r²SCAN gives an O atom (bonded to 2 Ga and 1 Zn; 2.89 Å from the defect) at interstitial H (charge +1; as a hydroxyl; nearest metals Ga at 2.3 Å, Zn at 2.6 Å, Zn at 2.7 Å, Ga at 2.9 Å and In at 3.1 Å) in low-density amorphous InGaZnO4 (5.53 g/cm³) (remark: not checked against measurements; a learned potential made the glass; without the cell's charged background, about 0.2 eV higher per unit of positive charge; with the core hole its sign may differ) a ΔE_B(O 1s, initial state) with respect to the pristine-film O average of 0.36 eV and an initial-state O 1s core-level shift (CLS) from the same atom's binding energy in the pristine structure of 0.10 eV.